gaseous Hf(OiPr)4, name: tetraisopropoxohafnium | ωB97X-D3(BJ) | zero-point energy: 10.715 eV
clean (111) facet of Cu, reaction [C3H6Cl2Si]H* + RuO4 → [C3H6Cl2Si]ORuO2(OH)* at a full inhibitor layer of trichloro(propyl)silane (bound by Si(nPr)Cl3 → SiC3H7Cl2* + Cl*; 2.0 per nm²), 10 Pa gas pressure, 1.48 nm² cell | transition-state theory on optB88-vdW//r2SCAN+rVV10 (remark: not checked against measurements; an unconfirmed saddle; with estimated vibrations) | log10 of the rate constant of the reaction from the adsorbed state in s⁻¹ (250 °C): 1.0
unpassivated silicon (100) in the p(2×2) tilted-dimer structure, C atom (in CH3Al; bonded to 3 H and Al) of reacted AlHMe2 (split into CH4Al (on Si) and CH3 (on Si)), surface coverage 0.85 nm⁻² | HSE06 ΔSCF on r2SCAN+rVV10 geometries (remark: not checked against measurements; other products may be lower) | core-level C 1s binding-energy shift (relative to C bonded to 3 H and Al in gaseous AlHMe2): -0.91 eV
the reaction MoCp(NH)* + H* → Mo(NH)* + CpH* on Mo/N-terminated β-Mo2N(001) | harmonic transition-state theory on r2SCAN+rVV10//rev-vdW-DF2 (remark: the same calculation in rev-vdW-DF2 missed its lab check on barriers; the saddle is only one stage's, and another may be higher; the barrier may be too low, as DFT didn't follow the whole path; DFT didn't follow the whole path; the saddle is mainly another motion than the bond's breaking) | log10 of the forward rate constant in s⁻¹ (200 °C, per site at unit coverages): -14.7 | log10 of the forward rate constant in s⁻¹ (300 °C, per site at unit coverages): -9.8 | log10 of the forward rate constant in s⁻¹ (400 °C, per site at unit coverages): -6.4
solid Sc(iPr-guan)3, molecular crystal, space group P-1, Z = 2 in the primitive cell | r2SCAN-D4//rev-vdW-DF2 (remark: the same calculation in rev-vdW-DF2 missed its lab check on differences between like compounds; melting and decomposition are ignored; this method overstates metal-organics' vapor pressures, on average over tenfold) | log10 of the vapor pressure in Pa (25 °C): -4.9 | log10 of the vapor pressure in Pa (175 °C): 2.6 | log10 of the vapor pressure in Pa (225 °C): 4.1 | log10 of the vapor pressure in Pa (275 °C): 5.3 | sublimation temperature at a vapor pressure of 1 Torr: 433 K
surface decomposition of CH2NH* to CH2N* + H* on the Si termination of tetragonal-phase MoSi2(112) | harmonic transition-state theory on rev-vdW-DF2 (remark: this method missed its lab check on barriers) | log10 of the forward rate constant in s⁻¹ (200 °C): 1.6 | log10 of the forward rate constant in s⁻¹ (300 °C): 3.5 | log10 of the forward rate constant in s⁻¹ (400 °C): 4.9 | log10 of the backward rate constant in s⁻¹ (300 °C, per site at unit coverages): 1.4 | log10 of the reaction probability per collision from the gas (300 °C): -0.1
amorphous In-Ga-Zn-O (In:Ga:Zn = 2:2:1), mean spectrum of 8 random O atoms, non-defective cell, melt-quench realization 3, spectrum broadened by 1 eV, photon energies calibrated using the experimental ZnO peak | r2SCAN with half a core hole (remark: not checked against measurements; a learned potential made the glass) | peak cross-section of the O K-edge absorption (1st of 2 peaks): 0.92 Mb | peak cross-section of the O K-edge absorption (2nd of 2 peaks): 0.88 Mb
isolated neutral C–Y diatomic system, pair energy minus the sum of the isolated-atom energies, lowest state found | scalar-relativistic Hartree-Fock (remark: not checked against measurements) | interaction energy (0.4 Å apart): 973.5 eV | interaction energy (0.45 Å apart): 706.3 eV | interaction energy (0.5 Å apart): 525.5 eV | interaction energy (0.6 Å apart): 308.4 eV | interaction energy (0.7 Å apart): 187.1 eV | interaction energy (0.8 Å apart): 112.7 eV
baddeleyite (ZrO2), complex formed by substitutional carbon on the oxygen site and the oxygen vacancy, lowest-energy configuration for each charge state | DD-r2SCAN (remark: not checked against measurements) | lowest principal value of the elastic dipole (positive if it expands the crystal) (charge 0): 3.5 eV | middle principal value of the elastic dipole (positive if it expands the crystal) (charge 0): 6.0 eV | highest principal value of the elastic dipole (positive if it expands the crystal) (charge 0): 8.8 eV
amorphous SiO2 with 4.1 OH per nm², gain peak (mostly the O-H stretch of hydrogen-bonded OH bonded to Si) in the infrared difference spectrum (after less before, reacting groups only, field normal to the surface, 20 cm-1 line width) of the step O-H* + O-MoCl4* → (O)2MoCl3* + HCl (earlier: MoCl5 binds at O-H and loses Cl as HCl), 1.5 nm² cell | r2SCAN+rVV10 (remark: such values missed their lab check in r2SCAN+rVV10; one small patch, and a learned potential made the glass; the product may have lower forms) | harmonic wavenumber: 3509 cm-1
CH2 on Al/Sc-terminated Al3Sc(111) | rev-vdW-DF2 | net Bader charge on the adsorbate: -1.40 e | work function change on adsorption (one adsorbate per 1.16 nm²): -0.16 eV | highest harmonic wavenumber of the adsorbate: 3019 cm-1
bare Mo(110), reaction MoOF4 → MoOF3* + F* at a full inhibitor layer of aniline (bound by aniline → C6H6N* + ½ H2; 2.6 per nm²), less one molecule per cell,, 1.54 nm² cell, gas at 10 Pa | transition-state theory on r2SCAN+rVV10 (remark: not checked against measurements; from a constrained structure, not a true saddle; the product can fall back, so it assumes a further step that takes 1 s; with estimated vibrations) | log10 of the net rate per site in s⁻¹, ignoring competing reactions (250 °C): 1.8 | log10 of the net rate per site in s⁻¹, ignoring competing reactions (400 °C): 1.4 | log10 of the net rate per site in s⁻¹, ignoring competing reactions (550 °C): 1.1
FeSi-type PtGa, crystal structure from r2SCAN | LAK + Boltzmann transport with a constant mean free path (remark: the same calculation in r2SCAN missed its lab check) | apparent carrier density from the size of the mean Hall coefficient at 295 K: 0.454 ×10²² cm⁻³ | Hall mobility at 295 K per nm of mean free path: 5.01 cm²/(V s)
O⁺ fragment ion production via e⁻ + TaO(NH2)3 → Ta(NH2)3 + O⁺ + 2e⁻ in the gas phase | PBE0-D3(BJ)//ωB97X-D3(BJ) (remark: not checked against measurements) | thermochemical threshold energy at 0 K: 22.16 eV
perovskite SrTiO3, (001) film at -1% biaxial strain, space group I4cm, pseudocubic axes a ≤ b | LDA (remark: not checked against measurements; functionals disagree on how polar it is; the cell is polar, so this may be a frozen ferroelectric's response; omits the quantum motion that keeps real SrTiO3 non-polar) | ionic polarization from formal charges: 3.9 μC/cm²
the aqueous cleavage of the Ta-O bond of TaO(OH)2-OTaO(OH)2 (a cluster model of Ta2O5) by water, 3 further explicit waters, in pure water, hydrolysis | r2SCAN-D4/SMD//B3LYP-D4 (remark: this method missed its lab check; includes the metal's uptake of water; the metal may hold too few waters; forms with a further bridge, which can be much lower, were left out) | Gibbs energy of the reactant complex relative to the separated reactants (25 °C): -71.3 kJ/mol | Gibbs energy of the transition state relative to the separated reactants (Ta-O breaks, 25 °C): -8.0 kJ/mol | Gibbs energy of the product complex relative to the separated reactants (25 °C): -53.1 kJ/mol